Relaxed structures from a DFT study of interstitial Ni at the C core of the basal 90° Shockley partial in SiC (P63mc)

They can include metastable forms and reference structures, such as a clean host or a free molecule. Learned potentials proposed many of the starting structures, and made any amorphous part.

The defect in the dipole's cell (C448NiSi448, charge -2), relaxed in r2SCAN:
897
Lattice="19.5304 -20.1947 -1.4829 17.7455 20.1947 1.5496 0 0 12.3107" pbc="T T T"
C 6.996 -2.953 -0.085
Si 5.302 -2.25 -0.061
C 19.083 -17.972 -0.013
Si 20.883 -17.348 -0.004
C 20.972 -15.45 0.01
C 15.683 -15.426 -0.005
Si 17.458 -14.803 0.004
Si 22.768 -14.825 0.019
C 17.497 -12.91 0.021
C 22.81 -12.917 0.035
Si 15.735 -12.277 0.018
Si 21.039 -12.286 0.031
C 10.43 -10.413 0.021
C 15.739 -10.4 0.031
C 21.052 -10.39 0.044
Si 13.965 -9.78 0.03
Si 19.273 -9.761 0.041
C 8.653 -7.942 0.008
C 13.951 -7.909 0.044
Si 10.426 -7.341 0.033
C 10.428 -5.5 0.05
C 31.809 -5.321 0.033
Si 6.939 -4.809 -0.03
Si 28.18 -4.578 0.038
C 33.725 -2.815 0.005
C 28.169 -2.604 0.004
Si 31.96 -2.152 -0.014
Si 26.385 -12.317 0.052
C 26.398 -10.395 0.056
Si 24.62 -9.748 0.053
C 19.256 -7.865 0.054
C 24.618 -7.83 0.065
C 29.972 -7.829 0.053
Si 15.703 -7.262 0.051
Si 21.026 -7.231 0.062
Si 26.401 -7.18 0.067
C 15.663 -5.384 0.069
C 20.979 -5.34 0.08
C 26.387 -5.258 0.08
Si 12.171 -4.832 0.057
Si 17.406 -4.731 0.076
Si 22.745 -4.693 0.09
C 12.162 -2.984 0.083
C 17.308 -2.841 0.096
C 22.635 -2.799 0.118
Si 10.406 -2.397 0.069
Si 15.511 -2.225 0.098
Si 20.808 -2.187 0.108
Si 26.23 -2.076 0.13
C 10.434 -0.599 0.143
C 15.308 -0.341 0.121
C 20.596 -0.304 0.126
Si 13.468 0.253 0.144
Si 18.789 0.321 0.109
Si 6.952 0.38 0.055
Si 24.054 0.371 0.189
C 25.847 -0.22 0.298
C 29.614 -0.196 1.307
C 7.868 -0.485 1.35
Si 31.402 0.385 1.433
Si 18.232 -17.334 1.528
C 18.319 -15.442 1.542
Si 14.829 -14.776 1.535
Si 7.773 -7.322 1.539
C 7.782 -5.471 1.523
C 4.407 -2.873 1.489
C 30.993 -2.762 1.537
Si 7.83 -2.306 1.457
Si 2.682 -2.214 1.491
Si 34.657 -2.188 1.54
Si 29.206 -2.053 1.504
C 2.804 -0.317 1.49
C 34.855 -0.294 1.505
Si 4.59 0.298 1.5
Si 36.656 0.33 1.526
C 4.876 2.198 1.492
C 31.578 2.274 1.506
Si 6.722 2.822 1.512
Si 33.352 2.881 1.523
Si 28.164 3.024 1.528
C 6.789 4.719 1.53
C 28.177 4.871 1.543
Si 29.946 5.453 1.543
C 12.205 9.771 1.549
Si 10.429 10.431 1.544
C 15.798 12.307 1.535
C 21.101 12.289 1.542
Si 17.583 12.932 1.535
Si 22.876 12.905 1.543
Si 12.24 12.969 1.531
C 17.638 14.824 1.518
C 22.907 14.775 1.525
Si 14.095 15.481 1.512
Si 19.431 15.455 1.517
C 19.535 17.351 1.494
Si 17.794 17.994 1.49
C 23.637 -15.456 1.563
Si 20.103 -14.812 1.551
C 14.855 -12.895 1.553
C 20.147 -12.912 1.566
C 25.478 -12.926 1.591
Si 13.09 -12.27 1.552
Si 18.381 -12.283 1.563
Si 23.706 -12.289 1.58
C 13.089 -10.407 1.565
C 18.39 -10.396 1.576
C 23.723 -10.383 1.589
Si 11.314 -9.799 1.562
Si 16.615 -9.766 1.574
Si 21.942 -9.753 1.586
Si 27.292 -9.75 1.597
C 11.308 -7.943 1.57
C 16.596 -7.88 1.588
C 21.932 -7.85 1.599
C 27.297 -7.819 1.603
Si 13.062 -7.299 1.584
Si 18.358 -7.244 1.595
Si 23.71 -7.21 1.606
Si 29.08 -7.175 1.591
C 13.037 -5.437 1.605
C 18.31 -5.359 1.613
C 23.672 -5.311 1.623
C 29.092 -5.239 1.579
Si 9.54 -4.857 1.571
Si 14.765 -4.754 1.61
Si 20.065 -4.715 1.622
Si 30.922 -4.663 1.568
Si 25.45 -4.647 1.629
C 9.545 -3.012 1.599
C 14.682 -2.867 1.635
C 19.955 -2.822 1.643
Si 12.889 -2.263 1.634
Si 18.146 -2.203 1.637
C 17.951 -0.318 1.65
C 10.478 2.066 1.613
C 15.948 2.198 1.624
C 21.257 2.231 1.634
C 26.429 2.392 1.637
Si 12.285 2.737 1.612
Si 17.705 2.834 1.622
Si 22.991 2.88 1.639
C 12.229 4.654 1.586
C 17.62 4.725 1.6
C 22.925 4.764 1.607
Si 8.616 5.273 1.555
Si 14.013 5.316 1.588
Si 19.381 5.366 1.6
Si 24.665 5.438 1.595
C 8.632 7.216 1.552
C 13.989 7.231 1.571
C 19.342 7.259 1.581
C 24.645 7.306 1.577
C 29.953 7.321 1.56
Si 12.199 7.851 1.562
Si 17.559 7.878 1.575
Si 22.871 7.903 1.579
Si 28.179 7.928 1.562
C 17.551 9.77 1.558
C 22.859 9.773 1.565
Si 15.776 10.404 1.551
Si 21.092 10.405 1.559
Si 26.399 10.394 1.566
C 25.36 -2.746 1.666
Si 23.498 -2.156 1.662
C 12.631 -0.387 1.721
C 23.232 -0.278 1.713
Si 10.666 0.154 1.745
Si 16.132 0.302 1.653
Si 21.432 0.34 1.669
Si 26.625 0.547 1.879
Si 28.827 0.55 2.809
Si 7.319 0.234 2.861
C 6.989 -2.978 3.021
Si 5.309 -2.244 3.024
C 5.468 -0.344 3.006
C 32.222 -0.265 2.987
Si 2 0.323 3.027
Si 34.019 0.347 3.038
C 7.622 2.137 3.023
C 2.202 2.218 3.026
C 29.004 2.396 3.045
Si 4.019 2.838 3.032
C 16.879 17.361 3.035
C 19.079 -17.969 3.07
Si 20.878 -17.342 3.081
C 15.682 -15.425 3.072
C 20.969 -15.446 3.092
Si 17.456 -14.801 3.082
Si 22.763 -14.82 3.101
C 17.496 -12.909 3.098
C 22.807 -12.914 3.115
Si 15.734 -12.276 3.095
Si 21.037 -12.284 3.109
Si 26.385 -12.311 3.132
C 10.429 -10.412 3.098
C 15.738 -10.4 3.109
C 21.051 -10.389 3.121
C 26.399 -10.392 3.135
Si 13.965 -9.779 3.107
Si 19.273 -9.76 3.119
Si 24.62 -9.747 3.131
C 8.65 -7.941 3.083
C 13.95 -7.906 3.12
C 19.257 -7.865 3.132
C 24.618 -7.829 3.143
C 29.972 -7.828 3.131
Si 10.421 -7.334 3.1
Si 15.703 -7.26 3.128
Si 21.027 -7.231 3.14
Si 26.401 -7.179 3.145
C 10.411 -5.486 3.112
C 15.661 -5.38 3.145
C 31.809 -5.321 3.111
Si 6.933 -4.831 3.055
Si 12.142 -4.809 3.135
Si 28.181 -4.578 3.116
C 33.724 -2.814 3.084
C 28.17 -2.604 3.081
Si 31.96 -2.152 3.064
C 34.192 2.238 3.062
Si 9.514 2.664 3.12
Si 30.762 2.944 3.051
C 9.514 4.617 3.109
C 14.937 4.705 3.132
C 20.281 4.74 3.144
C 25.547 4.836 3.135
C 30.808 4.817 3.077
Si 11.31 5.278 3.117
Si 16.709 5.349 3.133
Si 5.912 5.356 3.063
Si 22.034 5.387 3.141
Si 27.3 5.472 3.092
C 11.307 7.211 3.103
C 16.672 7.25 3.115
C 21.999 7.272 3.121
C 27.295 7.33 3.1
Si 9.527 7.857 3.091
Si 14.882 7.865 3.108
Si 20.222 7.888 3.117
Si 25.521 7.922 3.112
C 9.536 9.785 3.083
C 14.881 9.768 3.092
C 20.209 9.77 3.1
C 25.513 9.78 3.106
Si 13.103 10.409 3.086
Si 18.439 10.405 3.094
Si 23.742 10.4 3.101
C 13.124 12.324 3.072
C 18.456 12.299 3.077
C 23.744 12.271 3.086
Si 14.918 12.94 3.07
Si 20.234 12.924 3.077
C 14.97 14.837 3.054
C 20.281 14.809 3.062
Si 22.067 15.431 3.061
Si 16.773 15.463 3.054
C 20.98 -5.34 3.157
C 26.387 -5.257 3.158
Si 17.404 -4.729 3.153
Si 22.746 -4.693 3.167
C 12.086 -2.93 3.166
C 17.302 -2.838 3.173
C 22.636 -2.799 3.195
Si 10.307 -2.385 3.178
Si 15.502 -2.22 3.172
Si 20.81 -2.187 3.184
Si 26.231 -2.076 3.208
C 15.292 -0.335 3.199
C 20.599 -0.303 3.202
Si 13.446 0.265 3.224
Si 18.793 0.323 3.185
C 13.248 2.163 3.164
C 18.617 2.216 3.164
C 23.871 2.262 3.184
Si 15.019 2.809 3.155
Si 20.363 2.854 3.167
Si 25.57 2.975 3.173
Si 24.056 0.372 3.266
C 9.88 -0.56 3.441
C 25.849 -0.22 3.375
C 8.266 -0.537 4.208
C 29.612 -0.196 4.384
Si 7.883 -2.371 4.528
Si 4.68 0.301 4.54
Si 31.399 0.385 4.51
Si 18.227 -17.331 4.606
C 23.642 -15.46 4.638
C 18.316 -15.439 4.62
Si 14.828 -14.776 4.613
Si 20.099 -14.808 4.629
C 14.854 -12.895 4.631
C 20.145 -12.909 4.644
Si 13.089 -12.269 4.629
Si 18.38 -12.282 4.641
C 13.087 -10.407 4.641
Si 11.313 -9.797 4.637
C 11.305 -7.938 4.641
Si 7.771 -7.334 4.619
C 7.782 -5.486 4.605
Si 30.922 -4.663 4.646
C 4.415 -2.874 4.57
C 30.992 -2.762 4.615
Si 2.694 -2.212 4.569
Si 34.655 -2.188 4.621
Si 29.206 -2.053 4.582
C 2.861 -0.314 4.556
C 34.851 -0.293 4.589
Si 36.649 0.333 4.615
C 4.898 2.199 4.563
C 31.577 2.274 4.583
Si 6.749 2.79 4.559
Si 33.35 2.882 4.601
Si 28.164 3.023 4.605
C 6.8 4.699 4.596
C 28.177 4.87 4.62
Si 8.619 5.281 4.635
Si 29.946 5.453 4.62
C 8.631 7.22 4.631
C 13.992 7.235 4.649
C 29.952 7.32 4.638
Si 12.201 7.855 4.64
Si 28.179 7.928 4.64
C 12.205 9.773 4.627
C 17.551 9.77 4.635
C 22.859 9.773 4.642
Si 10.429 10.432 4.621
Si 15.775 10.404 4.628
Si 21.091 10.403 4.636
Si 26.399 10.394 4.642
C 15.797 12.306 4.612
C 21.1 12.287 4.62
Si 17.583 12.931 4.613
Si 22.874 12.899 4.621
Si 12.24 12.97 4.609
C 17.636 14.822 4.598
C 22.903 14.768 4.606
Si 14.095 15.481 4.59
Si 19.429 15.452 4.599
C 19.529 17.347 4.584
Si 17.789 17.994 4.576
C 17.949 19.89 4.563
C 25.481 -12.934 4.665
Si 23.708 -12.291 4.657
C 18.389 -10.395 4.654
C 23.724 -10.385 4.667
Si 16.615 -9.765 4.651
Si 21.943 -9.753 4.664
Si 27.292 -9.748 4.675
C 16.597 -7.879 4.663
C 21.932 -7.85 4.677
C 27.297 -7.818 4.681
Si 13.059 -7.294 4.655
Si 18.358 -7.244 4.672
Si 23.71 -7.21 4.684
Si 29.08 -7.174 4.669
C 13.03 -5.425 4.671
C 18.311 -5.358 4.688
C 23.673 -5.311 4.701
C 29.092 -5.238 4.657
Si 9.545 -4.9 4.659
Si 14.762 -4.752 4.683
Si 20.066 -4.714 4.698
Si 25.451 -4.646 4.707
C 9.56 -3.074 4.706
C 14.67 -2.863 4.705
C 19.957 -2.822 4.719
C 25.36 -2.746 4.743
Si 12.876 -2.262 4.711
Si 18.149 -2.202 4.71
Si 23.499 -2.156 4.739
C 17.955 -0.316 4.721
Si 16.14 0.307 4.719
Si 21.436 0.34 4.745
C 10.504 2.084 4.693
C 15.953 2.201 4.697
C 21.258 2.232 4.711
C 26.429 2.392 4.714
Si 12.302 2.756 4.69
Si 17.709 2.837 4.697
Si 22.992 2.881 4.716
C 12.236 4.666 4.664
C 17.621 4.727 4.677
C 22.925 4.765 4.684
Si 14.018 5.323 4.666
Si 19.383 5.367 4.677
Si 24.665 5.438 4.672
C 19.343 7.26 4.658
C 24.645 7.306 4.655
Si 17.559 7.879 4.652
Si 22.871 7.903 4.656
C 12.596 -0.381 4.781
C 23.234 -0.278 4.79
Si 10.697 0.177 4.885
Si 26.625 0.547 4.958
Si 7.489 0.219 5.834
Si 28.826 0.55 5.887
C 5.6 -0.35 6.019
C 19.08 -17.967 6.143
Si 20.88 -17.34 6.15
Si 6.944 -4.831 6.135
C 7.02 -2.962 6.096
Si 5.337 -2.247 6.09
Si 31.958 -2.152 6.142
C 32.218 -0.264 6.065
Si 2.041 0.323 6.094
Si 34.012 0.348 6.117
C 7.672 2.123 6.068
C 2.215 2.219 6.099
C 34.188 2.239 6.141
C 29.003 2.396 6.123
Si 4.036 2.833 6.102
Si 30.761 2.944 6.129
Si 5.921 5.342 6.133
Si 14.918 12.941 6.149
C 14.969 14.837 6.133
C 20.284 14.808 6.141
Si 22.069 15.43 6.14
Si 16.772 15.463 6.134
C 16.877 17.36 6.117
C 15.681 -15.425 6.15
C 20.969 -15.444 6.166
Si 17.455 -14.8 6.16
Si 22.765 -14.821 6.174
C 17.496 -12.908 6.176
C 22.808 -12.915 6.191
Si 15.734 -12.276 6.173
Si 21.038 -12.284 6.187
Si 26.387 -12.314 6.207
C 10.43 -10.413 6.174
C 15.737 -10.399 6.185
C 21.052 -10.389 6.199
C 26.399 -10.393 6.211
Si 13.964 -9.779 6.182
Si 19.273 -9.76 6.196
Si 24.62 -9.747 6.209
C 8.651 -7.945 6.163
C 13.95 -7.906 6.19
C 19.257 -7.865 6.209
C 24.618 -7.83 6.22
C 29.972 -7.828 6.209
Si 10.425 -7.347 6.182
Si 15.703 -7.261 6.202
Si 21.027 -7.231 6.217
Si 26.401 -7.179 6.223
C 10.421 -5.505 6.195
C 15.662 -5.381 6.216
C 20.98 -5.34 6.234
C 26.387 -5.257 6.236
C 31.808 -5.321 6.188
Si 12.15 -4.819 6.215
Si 17.406 -4.73 6.227
Si 22.747 -4.693 6.245
Si 28.18 -4.578 6.194
C 12.107 -2.941 6.246
C 17.306 -2.839 6.243
C 33.722 -2.815 6.162
C 28.169 -2.604 6.159
Si 15.509 -2.221 6.24
C 13.262 2.166 6.234
C 18.62 2.216 6.239
Si 9.549 2.681 6.2
Si 15.029 2.813 6.231
Si 20.365 2.854 6.244
C 9.525 4.626 6.187
C 14.942 4.709 6.209
C 20.282 4.741 6.221
C 25.546 4.835 6.212
C 30.808 4.816 6.155
Si 11.319 5.287 6.197
Si 16.712 5.352 6.211
Si 22.034 5.387 6.219
Si 27.3 5.471 6.169
C 11.31 7.217 6.181
C 16.674 7.252 6.193
C 21.999 7.272 6.198
C 27.295 7.33 6.177
Si 9.528 7.859 6.17
Si 14.884 7.868 6.186
Si 20.222 7.888 6.195
Si 25.521 7.922 6.189
C 9.536 9.787 6.161
C 14.882 9.769 6.17
C 20.209 9.771 6.178
C 25.513 9.78 6.183
Si 13.104 10.411 6.164
Si 18.439 10.405 6.172
Si 23.74 10.397 6.179
C 13.124 12.325 6.15
C 18.456 12.299 6.155
C 23.742 12.266 6.164
Si 20.235 12.923 6.156
C 22.637 -2.799 6.272
Si 10.337 -2.402 6.266
Si 20.812 -2.187 6.26
Si 26.231 -2.076 6.286
C 15.305 -0.336 6.255
C 20.603 -0.303 6.277
Si 13.474 0.269 6.279
Si 18.8 0.323 6.257
Si 24.055 0.371 6.344
C 23.87 2.262 6.262
Si 25.57 2.975 6.251
C 9.944 -0.566 6.514
C 25.848 -0.22 6.454
C 8.36 -0.532 7.213
C 29.61 -0.196 7.463
C 4.438 -2.865 7.642
Si 7.923 -2.352 7.623
Si 2.712 -2.211 7.64
C 2.922 -0.314 7.616
Si 4.777 0.292 7.594
Si 31.398 0.385 7.589
C 4.927 2.19 7.628
Si 6.776 2.772 7.624
C 17.973 19.892 7.636
Si 18.23 -17.332 7.681
C 23.644 -15.464 7.707
C 18.318 -15.44 7.697
Si 14.828 -14.776 7.691
Si 20.102 -14.81 7.706
C 14.855 -12.895 7.709
C 20.146 -12.911 7.722
C 25.482 -12.938 7.738
Si 13.09 -12.271 7.707
Si 18.38 -12.283 7.718
Si 23.709 -12.293 7.733
C 13.09 -10.409 7.718
C 18.389 -10.395 7.731
C 23.725 -10.386 7.744
Si 11.315 -9.803 7.715
Si 16.615 -9.766 7.728
Si 21.943 -9.754 7.742
C 11.31 -7.948 7.719
C 16.596 -7.88 7.739
Si 7.772 -7.333 7.699
Si 13.064 -7.303 7.73
Si 18.358 -7.245 7.749
Si 29.08 -7.175 7.747
C 7.786 -5.482 7.685
C 13.042 -5.44 7.743
C 29.091 -5.239 7.735
Si 9.555 -4.908 7.74
Si 30.921 -4.663 7.724
C 30.991 -2.762 7.693
Si 34.655 -2.188 7.695
Si 29.205 -2.053 7.66
C 34.851 -0.293 7.66
Si 36.651 0.334 7.68
C 31.576 2.274 7.662
Si 33.349 2.882 7.68
Si 28.163 3.023 7.683
C 6.812 4.687 7.662
C 12.244 4.67 7.741
C 28.177 4.87 7.698
Si 8.626 5.28 7.713
Si 14.024 5.326 7.744
Si 24.665 5.437 7.75
Si 29.946 5.453 7.698
C 8.633 7.22 7.708
C 13.994 7.237 7.727
C 19.343 7.261 7.736
C 24.645 7.306 7.732
C 29.953 7.32 7.715
Si 12.203 7.857 7.719
Si 17.56 7.88 7.73
Si 22.871 7.902 7.734
Si 28.18 7.928 7.716
C 12.206 9.774 7.705
C 17.552 9.771 7.713
C 22.859 9.772 7.72
Si 10.429 10.433 7.7
Si 15.776 10.404 7.707
Si 21.092 10.404 7.715
Si 26.399 10.391 7.721
C 15.798 12.307 7.69
C 21.102 12.288 7.698
Si 17.584 12.931 7.691
Si 22.877 12.9 7.7
Si 12.24 12.97 7.687
C 17.639 14.823 7.675
C 22.912 14.772 7.684
Si 14.093 15.481 7.668
Si 19.433 15.454 7.676
C 19.537 17.349 7.66
Si 17.796 17.995 7.653
Si 27.292 -9.75 7.753
C 21.932 -7.851 7.755
C 27.297 -7.819 7.758
Si 23.71 -7.21 7.762
C 18.311 -5.359 7.764
C 23.672 -5.311 7.779
Si 14.772 -4.759 7.758
Si 20.066 -4.715 7.775
Si 25.45 -4.647 7.785
C 9.586 -3.086 7.783
C 14.698 -2.871 7.775
C 19.959 -2.823 7.794
C 25.359 -2.746 7.821
Si 12.914 -2.274 7.787
Si 18.152 -2.204 7.784
Si 23.498 -2.156 7.817
C 12.682 -0.388 7.828
C 17.966 -0.318 7.79
Si 16.158 0.306 7.785
Si 21.433 0.34 7.824
C 10.532 2.075 7.763
C 15.958 2.201 7.772
C 21.257 2.231 7.79
C 26.429 2.392 7.792
Si 12.317 2.76 7.767
Si 17.712 2.837 7.774
Si 22.991 2.88 7.794
C 17.623 4.728 7.754
C 22.925 4.764 7.762
Si 19.384 5.368 7.755
C 23.232 -0.278 7.869
Si 10.83 0.156 7.922
Si 26.624 0.547 8.036
Si 7.592 0.23 8.927
Si 28.826 0.55 8.966
C 5.655 -0.352 9.122
C 32.22 -0.264 9.142
Si 2.033 0.324 9.139
C 19.084 -17.97 9.217
Si 20.885 -17.346 9.223
C 15.682 -15.425 9.228
C 20.972 -15.449 9.242
Si 17.457 -14.802 9.238
Si 22.769 -14.826 9.249
C 8.653 -7.946 9.24
Si 6.952 -4.816 9.218
C 7.034 -2.951 9.177
C 33.723 -2.815 9.238
C 28.169 -2.604 9.237
Si 5.358 -2.244 9.175
Si 31.958 -2.152 9.219
Si 34.016 0.348 9.192
C 7.685 2.13 9.151
C 2.216 2.218 9.163
C 34.19 2.239 9.217
C 29.003 2.396 9.201
Si 4.038 2.83 9.163
Si 30.761 2.945 9.207
C 30.808 4.817 9.233
Si 5.924 5.337 9.202
Si 27.3 5.471 9.247
Si 9.529 7.857 9.248
C 9.537 9.786 9.239
C 14.882 9.769 9.248
Si 13.104 10.41 9.242
Si 18.44 10.405 9.25
C 13.124 12.324 9.228
C 18.458 12.301 9.233
C 23.743 12.267 9.242
Si 14.918 12.94 9.226
Si 20.238 12.925 9.234
C 14.969 14.837 9.21
C 20.29 14.811 9.217
Si 22.078 15.435 9.218
Si 16.772 15.463 9.21
C 16.876 17.36 9.19
C 17.497 -12.909 9.254
C 22.809 -12.918 9.267
Si 15.735 -12.277 9.251
Si 21.039 -12.286 9.264
Si 26.387 -12.318 9.283
C 10.431 -10.413 9.253
C 15.739 -10.401 9.264
C 21.052 -10.39 9.277
C 26.399 -10.396 9.288
Si 13.966 -9.782 9.26
Si 19.273 -9.761 9.274
Si 24.62 -9.749 9.286
C 13.951 -7.91 9.27
C 19.256 -7.865 9.287
C 24.618 -7.831 9.298
C 29.972 -7.829 9.287
Si 10.429 -7.353 9.26
Si 15.704 -7.263 9.28
Si 21.027 -7.231 9.295
Si 26.401 -7.18 9.3
C 10.435 -5.517 9.27
C 15.666 -5.385 9.295
C 20.979 -5.34 9.312
C 26.386 -5.258 9.313
C 31.808 -5.321 9.266
Si 12.173 -4.84 9.291
Si 17.409 -4.732 9.305
Si 22.746 -4.693 9.323
Si 28.18 -4.578 9.271
C 12.168 -2.982 9.314
C 17.316 -2.842 9.321
Si 10.414 -2.441 9.326
Si 15.525 -2.226 9.318
Si 20.809 -2.188 9.339
C 15.348 -0.34 9.32
Si 13.54 0.267 9.337
Si 18.791 0.321 9.338
C 13.273 2.165 9.309
C 18.616 2.214 9.32
C 23.87 2.262 9.34
Si 9.567 2.671 9.275
Si 15.033 2.814 9.309
Si 20.363 2.853 9.323
Si 25.57 2.975 9.329
C 9.531 4.622 9.26
C 14.945 4.71 9.288
C 20.281 4.74 9.299
C 25.546 4.836 9.29
Si 11.321 5.286 9.274
Si 16.714 5.352 9.289
Si 22.033 5.386 9.297
C 11.311 7.216 9.258
C 16.675 7.252 9.271
C 21.999 7.272 9.276
C 27.296 7.33 9.255
Si 14.885 7.868 9.265
Si 20.222 7.888 9.273
Si 25.521 7.921 9.268
C 20.21 9.771 9.256
C 25.513 9.778 9.261
Si 23.741 10.397 9.257
C 22.635 -2.8 9.351
Si 26.23 -2.076 9.364
C 20.597 -0.304 9.357
Si 24.054 0.371 9.422
C 10.187 -0.62 9.461
C 25.846 -0.22 9.532
C 8.723 -0.617 9.997
C 29.612 -0.196 10.541
Si 4.681 0.298 10.631
C 4.419 -2.866 10.707
Si 7.98 -2.282 10.69
Si 2.696 -2.21 10.705
Si 29.205 -2.053 10.737
C 2.859 -0.315 10.662
C 34.856 -0.293 10.735
Si 31.4 0.385 10.666
C 4.903 2.19 10.696
C 31.577 2.274 10.739
Si 6.752 2.772 10.695
C 6.805 4.688 10.734
Si 14.094 15.481 10.745
Si 19.432 15.454 10.75
C 19.536 17.348 10.725
Si 17.796 17.995 10.721
C 17.969 19.892 10.694
Si 18.233 -17.335 10.758
C 23.643 -15.466 10.787
C 18.32 -15.442 10.774
Si 14.829 -14.777 10.769
Si 20.104 -14.813 10.783
C 14.855 -12.895 10.787
C 20.148 -12.913 10.799
C 25.481 -12.938 10.816
Si 13.09 -12.27 10.785
Si 18.381 -12.284 10.796
Si 23.709 -12.294 10.81
C 13.09 -10.407 10.797
C 18.39 -10.396 10.809
C 23.724 -10.387 10.821
Si 11.315 -9.801 10.796
Si 16.615 -9.767 10.806
Si 21.943 -9.754 10.819
Si 27.292 -9.751 10.83
C 11.309 -7.945 10.804
C 16.596 -7.88 10.82
C 21.932 -7.851 10.832
C 27.297 -7.82 10.836
Si 7.774 -7.329 10.775
Si 13.065 -7.307 10.813
Si 18.357 -7.245 10.828
Si 23.71 -7.211 10.839
Si 29.08 -7.175 10.824
C 7.792 -5.482 10.762
C 13.048 -5.45 10.828
C 18.31 -5.359 10.845
C 29.092 -5.239 10.812
Si 9.566 -4.908 10.812
Si 14.776 -4.762 10.839
Si 30.922 -4.664 10.802
C 9.625 -3.107 10.838
C 30.992 -2.762 10.77
Si 34.657 -2.188 10.771
Si 36.658 0.332 10.752
C 10.534 2.067 10.829
Si 12.313 2.758 10.842
Si 33.35 2.881 10.757
Si 28.163 3.024 10.761
C 12.243 4.668 10.818
C 17.62 4.725 10.833
C 22.925 4.764 10.84
C 28.177 4.871 10.776
Si 8.622 5.27 10.787
Si 14.022 5.324 10.823
Si 19.382 5.366 10.834
Si 24.665 5.437 10.828
Si 29.946 5.453 10.776
C 8.633 7.214 10.785
C 13.994 7.236 10.805
C 19.343 7.26 10.814
C 24.645 7.306 10.81
C 29.953 7.32 10.793
Si 12.202 7.853 10.798
Si 17.56 7.879 10.809
Si 22.871 7.902 10.812
Si 28.18 7.927 10.795
C 12.206 9.772 10.783
C 17.552 9.771 10.791
C 22.859 9.772 10.798
Si 10.429 10.432 10.777
Si 15.776 10.404 10.785
Si 21.092 10.405 10.793
Si 26.399 10.391 10.799
C 15.798 12.307 10.768
C 21.103 12.289 10.776
Si 17.584 12.931 10.768
Si 22.879 12.903 10.778
Si 12.24 12.969 10.765
C 17.638 14.823 10.751
C 22.917 14.775 10.762
C 23.672 -5.311 10.857
Si 20.065 -4.715 10.854
Si 25.45 -4.647 10.862
C 14.714 -2.878 10.857
C 19.956 -2.823 10.875
C 25.359 -2.746 10.899
Si 12.936 -2.279 10.861
Si 18.148 -2.205 10.868
Si 23.497 -2.156 10.895
C 12.786 -0.391 10.867
C 17.954 -0.32 10.879
C 23.23 -0.278 10.947
Si 10.953 0.153 10.925
Si 16.139 0.3 10.879
Si 21.43 0.339 10.903
C 15.95 2.196 10.856
C 21.256 2.231 10.868
C 26.429 2.392 10.87
Si 17.707 2.834 10.855
Si 22.99 2.88 10.872
Si 26.625 0.547 11.113
Ni 8.672 -0.475 11.846
Si 28.827 0.55 12.044
C 5.283 -0.347 12.229
C 32.223 -0.265 12.219
Si 2.028 0.318 12.227
C 2.213 2.212 12.245
Si 4.029 2.826 12.249
Si 34.02 0.347 12.269
C 7.565 2.199 12.282
C 34.192 2.238 12.294
C 29.004 2.396 12.279
Si 9.514 2.622 12.344
Si 30.762 2.944 12.285
C 9.511 4.599 12.337
C 30.808 4.817 12.31
Si 5.92 5.337 12.282
Si 11.308 5.271 12.35
Si 27.3 5.472 12.325
C 11.306 7.208 12.336
C 16.673 7.249 12.349
C 27.295 7.33 12.333
Si 9.527 7.855 12.324
Si 14.883 7.865 12.343
Si 25.521 7.922 12.346
C 9.536 9.784 12.316
C 14.882 9.768 12.326
C 20.21 9.771 12.334
C 25.514 9.779 12.34
Si 13.103 10.409 12.32
Si 18.44 10.405 12.327
Si 23.741 10.399 12.335
C 13.125 12.324 12.306
C 18.457 12.3 12.31
C 23.744 12.268 12.32
Si 14.918 12.941 12.304
Si 20.237 12.925 12.311
C 14.97 14.838 12.287
C 20.285 14.811 12.293
Si 22.072 15.435 12.291
Si 16.773 15.463 12.286
C 16.88 17.361 12.265
C 13.25 2.156 12.397
C 18.615 2.214 12.398
C 23.87 2.262 12.418
Si 15.019 2.804 12.391
Si 20.362 2.853 12.401
Si 25.57 2.975 12.406
C 14.938 4.703 12.367
C 20.281 4.739 12.377
C 25.546 4.836 12.368
Si 16.709 5.348 12.368
Si 22.033 5.387 12.375
C 21.999 7.272 12.354
Si 20.222 7.888 12.35
C 17.966 19.89 13.777
